Computed values

[r2SCAN meta-GGA] LaLuNb₂O₈ (space group I-4, tetragonal): volume = 13.0 A^3/atom
[DFT (PBEsol)] La₄SnS₃ (space group I4/mmm, tetragonal): bulk modulus B = 73 GPa
[DFT (PBEsol)] Pb5Se4Te (space group R-3m) (remark: doubtful: the gap is so narrow that the bands may be inverted): electron effective mass = 0.11 m_e
[DFT-LDA] HfZn7 (space group Fm-3m): volume = 14.8 A^3/atom
[HSEsol] Y₂HfN₃ (space group C2/m, monoclinic): volume = 13.1 A^3/atom
[r2SCAN meta-GGA] V4GaGe (space group P4/mmm), -1% biaxial strain in the (001) plane (remark: without LO-TO splitting): highest optical phonon frequency at Γ = 338 cm⁻¹
[DFT (PBEsol)] PtSeO4 (space group I-4) (remark: doubtful): relative permittivity εr (electronic contribution, averaged over directions) = 7.212, n∞ (orientational average) = 2.686
[SCAN+rVV10] Mg₂PbSnSe₄ (space group Pmm2, orthorhombic): directionally averaged hole effective mass (harmonic mean) = 0.303 m_e